Calculated properties

Compound	Symmetry	Theory	D_calc [g/cm³]	ΔE vs. competing phases [meV/atom]	N(E_F) [per eV per atom]
AuCoSn₂	#164	GGA-PBEsol	10.81	6	0.54